Calculated properties

| formula | space group | theory | result | lab value |
|---|---|---|---|---|
| hexagonal dysprosium hexacyanocobaltate (DyCo(CN)6) | P6_3/mmc | r2SCAN shifted to the HSE06 gap | refractive index at 589 nm (across c) 1.57; refractive index at 589 nm (along c) 1.60 | - |
| monoclinic Cr2ScRb3Se6 | C2/m | r2SCAN+rVV10 shifted to the HSE06 gap | refractive index at 589 nm (perpendicular to the ab plane) 2.69; refractive index at 589 nm (along b) 3.30; refractive index at 589 nm (along a) 3.32 | - |
| rhombohedral cesium germanium tribromide | R3m | r2SCAN+rVV10 shifted to the HSE06 gap | refractive index at 589 nm (across c) 2.59; refractive index at 589 nm (along c) 2.53 | - |
| monoclinic Nb2Nd4Na2K2O13 | C2/c | r2SCAN shifted to the HSE06 gap | refractive index at 589 nm (at 46° from c) 1.92; refractive index at 589 nm (at 20° from a) 1.93; refractive index at 589 nm (along b) 1.93 | - |
| LaGdO2I2 | P4mm | r2SCAN+rVV10 shifted to the HSE06 gap | refractive index at 589 nm (across c) 2.21; refractive index at 589 nm (along c) 2.11 | - |
| monoclinic MnCuTlCl5 | C2/c | r2SCAN+U+rVV10 shifted to the HSE06 gap | refractive index at 589 nm (at 50° from a) 0.85; refractive index at 589 nm (at 30° from c) 1.60; refractive index at 589 nm (along b) 1.90 | - |
| CaAu2SiTe4 | I222 | r2SCAN+rVV10 shifted to the HSE06 gap | refractive index at 589 nm (along a) 3.86; refractive index at 589 nm (along b) 3.14; refractive index at 589 nm (along c) 3.64 | - |
| trigonal CrYPoO6 | P-31c | r2SCAN shifted to the HSE06 gap | refractive index at 589 nm (across c) 3.70; refractive index at 589 nm (along c) 2.21 | - |
| trigonal PuTbBaO6 | P-31c | r2SCAN shifted to the HSE06 gap | refractive index at 589 nm (across c) 2.18; refractive index at 589 nm (along c) 2.01 | - |
| LiFeP3O9 | P212121 | r2SCAN+U shifted to the HSE06 gap | refractive index at 589 nm (along a) 1.65; refractive index at 589 nm (along b) 1.65; refractive index at 589 nm (along c) 1.66 | - |
| orthorhombic GaBiO3 | Pcca | r2SCAN shifted to the HSE06 gap | refractive index at 589 nm (along a) 2.26; refractive index at 589 nm (along b) 2.22; refractive index at 589 nm (along c) 2.16 | - |
| trigonal SnBiLaO6 | P-31c | r2SCAN shifted to the HSE06 gap | refractive index at 589 nm (across c) 2.06; refractive index at 589 nm (along c) 2.00 | - |
| monoclinic V3BaO8 | P2_1/m | r2SCAN+U shifted to the HSE06 gap | refractive index at 589 nm (at 5° from a) 2.16; refractive index at 589 nm (along b) 2.23; refractive index at 589 nm (nearly perpendicular to the ab plane) 2.30 | - |
| tetragonal BiSr2Cs2As | P4mm | r2SCAN+rVV10 shifted to the HSE06 gap | refractive index at 589 nm (across c) 3.13; refractive index at 589 nm (along c) 3.27 | - |
| monoclinic Ca2Sr3Si2N6 | C2/c | r2SCAN shifted to the HSE06 gap | refractive index at 589 nm (perpendicular to the ab plane) 2.20; refractive index at 589 nm (along b) 2.26; refractive index at 589 nm (along a) 2.26 | - |
| monoclinic AgSb3S5 | C2/m | r2SCAN shifted to the HSE06 gap | refractive index at 589 nm (at 3° from c) 4.16; refractive index at 589 nm (along b) 5.05; refractive index at 589 nm (nearly perpendicular to the bc plane) 4.93 | - |
| GdFe3(BO3)4 | P3121 | r2SCAN+U shifted to the HSE06 gap | refractive index at 589 nm (across c) 2.02; refractive index at 589 nm (along c) 1.93 | - |
| rhombohedral PdEuF6 | R-3 | r2SCAN shifted to the HSE06 gap | refractive index at 589 nm (across c) 2.77; refractive index at 589 nm (along c) 3.07 | - |
| triclinic C7H10FO7PS | P-1 | r2SCAN+rVV10 shifted to the HSE06 gap | refractive index at 589 nm (at 19° from c) 1.56; refractive index at 589 nm (at 28° from b) 1.77; refractive index at 589 nm (at 20° from a) 1.79 | - |
| Ga2SbP | P-4m2 | r2SCAN+rVV10 shifted to the HSE06 gap | refractive index at 589 nm (across c) 3.94; refractive index at 589 nm (along c) 3.92 | - |
| Rb2TcI5Br | I4mm | r2SCAN+rVV10 shifted to the HSE06 gap | refractive index at 589 nm (across c) 2.90; refractive index at 589 nm (along c) 2.71 | - |
| gamma-manganese dioxide | C2/m | r2SCAN+U shifted to the HSE06 gap | refractive index at 589 nm (nearly perpendicular to the ab plane) 2.70; refractive index at 589 nm (at 4° from a) 2.91; refractive index at 589 nm (along b) 2.95 | MnO2 (pyrolusite, P42/mnm): refractive index 2.4 (at 589 nm) |
| orthorhombic Y3AsSe6 | Cmc2_1 | r2SCAN+rVV10 shifted to the HSE06 gap | refractive index at 589 nm (along a) 3.30; refractive index at 589 nm (along b) 3.72; refractive index at 589 nm (along c) 4.07 | - |
| Ca2Mg(NO3)6·12H2O | R-3 | r2SCAN+rVV10 shifted to the HSE06 gap | refractive index at 589 nm (across c) 1.57; refractive index at 589 nm (along c) 1.55 | - |
| monoclinic MnRb3O4 | C2 | r2SCAN+U shifted to the HSE06 gap | refractive index at 589 nm (nearly perpendicular to the ab plane) 1.76; refractive index at 589 nm (at 5° from a) 1.77; refractive index at 589 nm (along b) 1.77 | - |
| MnP2O7 | P21/c | r2SCAN+U shifted to the HSE06 gap | refractive index at 589 nm (along b) 1.99; refractive index at 589 nm (at 60° from a) 2.00; refractive index at 589 nm (at 29° from c) 2.02 | - |
| triclinic C16H14N2NiO5 | P-1 | r2SCAN+rVV10 shifted to the HSE06 gap | refractive index at 589 nm (at 16° from c) 1.59; refractive index at 589 nm (at 15° from b) 1.88; refractive index at 589 nm (at 36° from a) 2.02 | - |
| monoclinic Ca2AsCl | C2/c | r2SCAN+rVV10 shifted to the HSE06 gap | refractive index at 589 nm (at 15° from a) 2.57; refractive index at 589 nm (along b) 2.64; refractive index at 589 nm (at 20° from c) 2.78 | - |
| monoclinic Pd2As2O7 | C2/c | r2SCAN shifted to the HSE06 gap | refractive index at 589 nm (nearly perpendicular to the ab plane) 2.11; refractive index at 589 nm (along b) 2.12; refractive index at 589 nm (at 4° from a) 2.34 | - |
| YOCl | R-3m | r2SCAN+rVV10 shifted to the HSE06 gap | refractive index at 589 nm (across c) 1.87; refractive index at 589 nm (along c) 1.85 | - |
| monoclinic SnMg3SrN4 | Cm | r2SCAN shifted to the HSE06 gap | refractive index at 589 nm (along b) 2.51; refractive index at 589 nm (along a) 2.51; refractive index at 589 nm (perpendicular to the ab plane) 2.57 | - |
| tetragonal BiMg2Na2As | P4mm | r2SCAN+rVV10 shifted to the HSE06 gap | refractive index at 589 nm (across c) 3.63; refractive index at 589 nm (along c) 3.34 | - |